Calculated properties

Within ωB97M-V//ωB97X-D3(BJ), the electron-induced fragmentation of a free Te(CF$_{3}$) molecule into a singly charged tellurium cation, neutral CF$_{3}$ and 2 outgoing electrons (remark: not checked against measurements) is found to have a thermochemical threshold energy at 0 K of 11.20 eV. Within PBE0-D3(BJ)//ωB97X-D3(BJ), the dipolar dissociation (DD) channel e⁻ + CH$_{2}$FBr → Br⁻ + [CH$_{2}$F]⁺ + e⁻ (gas phase) (remark: not checked against measurements) is found to have a thermochemical threshold energy at 0 K of 8.81 eV. Within GGA-PBEsol, Mo on In's site in bixbyite In2O3 (Ia-3) (C2-symmetric In site, charge +3) is found to have an on-site force constant of Mo (softest direction) of 30.8 eV/Å², an on-site force constant of Mo (intermediate direction) of 35.7 eV/Å² and an on-site force constant of Mo (stiffest direction) of 43.0 eV/Å². Within r2SCAN+rVV10, the reaction GaCH3(g) + H* → GaH(CH3)* (insertion in a surface bond) at a surface Ge atom next to Si on hydrogen-covered Si(001) with a (2×1) reconstruction (in-plane supercell area of 2.36 nm²) is found to have a zero-point correction to the activation barrier (from the adsorbed state) of -0.03 eV, a zero-point correction to the transition-state energy (relative to the separated reactants) of 0.01 eV, a zero-point correction to the adsorption energy before reaction of 0.03 eV and a zero-point correction to the reaction energy (from the separated reactants to the product) of 0.06 eV. Within ωB97M-V//r2SCAN+rVV10, NO adsorbed on bare α-quartz SiO$_{2}$(0001) with siloxane-bridge termination (molecular adsorbate, areal density 0.70 nm⁻²) (remark: not checked against measurements) is found to have an adsorption energy (negative if bound) of -0.14 eV. Within LDA on r2SCAN+rVV10 geometries, the 180° domain boundary on (21-30) in wurtzite BeO (IDB* with kinks 2.5 u.c. apart, migration step = shift of the existing kinks, -4% biaxial strain ⊥ c) (remark: not checked against measurements) is found to have a wall energy of 339.9 mJ/m² and a barrier for the whole wall to move one step of 272.1 mJ/m². Within r²SCAN, a Zn atom (bonded to 4 O; 3.28 Å from the defect) at an O vacancy holding one H (charge -1; as H on metal; the missing O was bonded to 2 Ga and 2 Zn; nearest metals Ga at 1.3 Å, Zn at 1.8 Å, Zn at 2.0 Å, Zn at 3.1 Å and Ga at 3.6 Å) in amorphous phase of In-Ga-Zn-O with 1:3:6 cation stoichiometry (remark: such values missed their lab check; a learned potential made the glass; metals trap two of the electrons, and in HSE06 such forms are almost never as stable as charge +1; includes a lasting rearrangement of the glass) is found to have a quadrupole coupling C_Q of ⁶⁷Zn of 10.3 MHz and a field-gradient asymmetry η of 0.38. Within PBEsol + transition-state theory with r2SCAN vibrations, Zr$_{3}$Al intermetallic (Pm-3m) (stoichiometric composition) (remark: the same calculation in r2SCAN missed its lab check on diffusion in compounds; leaves out a mechanism that could be faster; a lower path may exist) is found to have a Arrhenius activation energy at 300 °C of the net-transport (not tracer) diffusivity of whole formula units of 3.97 eV, a log10 of the net-transport (not tracer) diffusivity of whole formula units in cm²/s at 100 °C of -52.1, a log10 of the net-transport (not tracer) diffusivity of whole formula units in cm²/s at 300 °C of -33.4 and a log10 of the net-transport (not tracer) diffusivity of whole formula units in cm²/s at 400 °C of -28.2. A free-standing 1.07 nm thick (001) film of TiSi2 (Fddd) (with a the shortest axis and c the longest, 5 atomic layers, with 5.1 O atoms/nm² adsorbed in an ordered layer on the top face, 300 K, current along [100]) was studied in PBEsol on rescaled r2SCAN geometries (remark: not checked against measurements), where its ballistic conductance per width equals 6.23 G₀/nm, its ballistic conductance per cross-sectional area equals 0.455 ×10¹⁵ S/m², its ratio to the bulk's ballistic conductance per area equals 0.676 and its ratio to the bulk's conductivity (at the same constant relaxation time) equals 0.382. Within transition-state theory on RPBE//r2SCAN+rVV10, the reaction Al (second layer) + Ge (top layer) → Al (top layer) + Ge (second layer) (direct exchange between the top two layers; the two bonded atoms swap places directly, with no adatom or vacancy to help) on clean Ge(001)-2×1 (2.56 nm² cell) (remark: not checked against measurements; its electronic state is in doubt) is found to have a log10 of the rate constant of crossing the barrier in s⁻¹ (300 °C) of 6.8, a log10 of the rate constant of crossing the barrier in s⁻¹ (400 °C) of 7.8 and a log10 of the rate constant of crossing the barrier in s⁻¹ (500 °C) of 8.6. Within r²SCAN, phosphorus at a Σ5 coincidence-site-lattice symmetric tilt boundary in fcc Cu, (310) plane and [001] tilt axis (dopant on Cu site, 1.24 dopant atoms/nm²) is found to have a shortest P-Cu distance of 2.23 Å, a Bader charge of the P solute of -0.57 e and an expansion normal to the boundary, relative to the clean one of 0.02 Å. Within PBE0-D3(BJ)//ωB97X-D3(BJ), the gas-phase dissociative ionization e⁻ + ZrCp2Cl → ZrCp2 + Cl⁺ + 2 e⁻ (remark: not checked against measurements) is found to have a thermochemical threshold energy at 0 K of 18.13 eV. Within ωB97M-V//PBE0-D3(BJ), the gas-phase reaction Mo(N(CH3)2)4 → Mo(N(CH3)2)3(CH3N) + CH3 (remark: not checked against measurements) is found to have a reaction enthalpy at 298 K of 195.4 kJ/mol. the gas-phase reaction Al(CH3)2F → Al(CH3)2 + F was studied in RPBE//PBE0-D3(BJ) (remark: not checked against measurements), where its reaction enthalpy at 298 K equals 636.9 kJ/mol. Within HSE06 on r2SCAN geometries, a Zn atom (bonded to 3 O; to 4 O without the defect; 1.70 Å from the defect) at an O vacancy (charge 0; the missing O was bonded to 2 Ga and 1 Zn; nearest metals Ga at 1.4 Å, Ga at 1.6 Å, Zn at 1.7 Å, Zn at 3.3 Å and Zn at 3.4 Å) in amorphous Ga-Zn oxide (Ga:Zn = 1:5) (remark: such values missed their lab check; a learned potential made the glass) is found to have a quadrupole coupling C_Q of ⁶⁷Zn of 21.0 MHz. SiMe4 adsorbed on bare amorphous InGaZnO4 (molecular adsorbate, areal density 0.86 nm⁻²) was studied in RPBE-D3//r2SCAN+rVV10 (remark: not checked against measurements; one small patch, and a learned potential made the glass), where its adsorption energy (negative if bound) equals -0.80 eV.